hexagonal La2O3, pair made of an interstitial hydrogen atom and a substitutional nitrogen impurity at the oxygen site, charge-state-specific ground-state geometry; DFT-r2SCAN (remark: the pair may not be bound; not checked against measurements); lowest diagonal component of the elastic dipole tensor in its principal axes, for charge state -2 and a Fermi level at the valence band edge (positive if it swells the crystal) 2.7 eV; P2 (principal elastic dipole components ordered P1 ≤ P2 ≤ P3, positive = expansive), q = -2, EF = E_VBM 9.6 eV; most positive principal value of the elastic dipole tensor for charge state -2, Fermi level pinned at the VBM (positive for an expansive defect) 9.6 eV
bare TiSi2(001) in the C54 phase, reaction Ru(EtCp)(NC4H4) → Ru(EtCp)* + NC4H4* (Ru(EtCp)(NC4H4) = (ethylcyclopentadienyl)(pyrrolyl)ruthenium), 1.57 nm² supercell; rev-vdW-DF2//r²SCAN+rVV10 (remark: r2SCAN+rVV10 missed its lab check on barriers; a higher saddle may lie on the way; the adsorbed molecule has a nearly broken bond; the slab has a lower form); Ea from the adsorbed state 0.53 eV
Si* on Al/Ir-terminated IrAl(110), Si at its most stable site, 2.0 atoms/nm²; rev-vdW-DF2; z(Si) − z(top atoms of clean surface) 1.69 angstrom; distance between Si and the closest Ir atom 2.36 angstrom; distance between Si and the closest Al atom 2.85 angstrom; Bader effective charge of Si 0.64 e
cleavage of iodine from surface-bound SiICH2CHCH2, with SiCH2CHCH2 and I both staying adsorbed, on CoSi2(111) terminated by silicon; rev-vdW-DF2 (remark: not checked against measurements); ΔE_rxn (species adsorbed separately) -0.23 eV
clean (010)-oriented NiSi surface (Pnma convention, b shorter than a and c), F atom (bonded to Si of the surface) of reacted CH2F2 (split into CH2F (on Si) and F (on Si)), adsorbed at an areal density of 0.89/nm²; PBEsol ΔSCF on r²SCAN+rVV10 geometries (remark: not checked against measurements; the thin slab distorts; the surface is metastable, as it has a lower form; other products may be lower); F 1s core-electron binding energy shift (ΔCEBE) relative to F bound to C in an isolated CH2F2 molecule once the adsorbate-free substrate's work function is added -3.91 eV
a-In–Ga–Zn–O with cation ratio In:Ga:Zn = 3:1:1, Ga atom (neighbours O at 1.87, 1.90, 1.91 and 2.18 Å; H at 1.63 Å; nearest metal Zn at 2.98 Å; 1.63 Å from the defect) at an O vacancy holding one H (charge -1; as H on metal; the missing O was bonded to 3 In and 1 Ga; nearest metals Ga at 1.7 Å, In at 2.4 Å, In at 2.6 Å, In at 2.9 Å and In at 3.4 Å); HSE06 on r²SCAN geometries (remark: such values missed their lab check; a learned potential made the glass; it may ionize in a larger cell; metals trap two of the electrons, and in HSE06 such forms are almost never as stable as charge +1; includes a lasting rearrangement of the glass); NQCC C_Q for Ga-71 -13.1 MHz; asymmetry ηQ of the quadrupole coupling tensor 0.08
MoOF4* → MoF4* + O* on Mo(110) precovered with 8.0 O/nm², surface cell area 1.12 nm²; rev-vdW-DF2 (remark: this method missed its lab check on clean surfaces' barriers; the layer rearranges into a higher form than its reference, and a lower one may exist); intrinsic activation energy of the surface step, from the adsorbed reactant 0.04 eV; reverse reaction barrier with respect to separately adsorbed products 0.73 eV; transition-state energy referenced to the vapor-phase reactant -2.26 eV; ETS(covered) − ETS(clean), both relative to the gas phase 1.22 eV
cluster of 5 Pd atoms on Cu(111), lowest-lying isomer found, unreacted with the support; RPBE (remark: the same calculation in r2SCAN+rVV10 missed its lab check; this method wrongly makes the bulk metal magnetic); E/atom above the bulk metal 0.27 eV
a C dangling bond (backed by three Si) near the interface of SiO2 on the polar faces of 4H-SiC (model 3), 0.7 Å into the 4H-SiC from interface 2, the C face, (000-1), of 4H-SiC against SiO2, total charge 0, reaction: C• + H2 → C-H + H; RPBE + transition-state theory with a kT/h prefactor (remark: one path at one site in one model; the same calculation in HSE06 missed its lab check); log10(kf/s⁻¹) with zero-point energy correction at 125 °C 10.6; log10(kf/s⁻¹) with zero-point energy correction at 400 °C 11.8
Mo interstitial defect in hydrogenated a-C with 36 at.% H, electron chemical potential at midgap; DD-PBE0 on r²SCAN geometries (remark: not checked against measurements; the glass is a bond-switching model; no lower charge was tried; an electronic state is unsure); q of the most stable charge state 0.00 e
lithium strontium antimonide (Li4Sr3Sb4) [Immm, #71], r2SCAN-relaxed structure, a < b < c; LAK (remark: without dispersion, so weakly bound layers or chains may lie too far apart; its Fermi surface is small, so slight doping could change this greatly); mean Fermi velocity vF 3.45 ×10⁵ m/s
clean (110) surface of tantalum, C atom (in C2H3O; bonded to 3 H and C) of reacted acetic acid (split into C2H3O (on Ta) and OH (on Ta)), adsorbed at an areal density of 0.81/nm²; PBEsol ΔSCF on r²SCAN+rVV10 geometries (remark: not checked against measurements; other products may be lower); C 1s core-electron binding energy shift (ΔCEBE) from C attached to 3 H and another C in an isolated AcOH molecule, with the adsorbate-free slab's work function added -1.92 eV